## Zr6Al3CN2 in C2/m
DFT (r2SCAN) results
mean distance from the Zr site to its 3 nearest neighbours: 2.278 Å